Simulation summary

Compound	Case	Functional	Remark	Generalized stacking fault energy (enthalpy) relative to AbA BcB [meV per unit cell]	d_int (distance between the layers' facing atomic planes) [Å]
WSSe bilayer in the midpoint stacking of AbA BcB and AbA CaC, layers S-W-Se (lower) and Se-W-S (upper) counted from the bottom	under a vertical pressure of 8 GPa, sites lettered from the bottom, anions in capitals	rev-vdW-DF2	not checked against measurements; sensitive to the choice of valence shells	60.59	2.816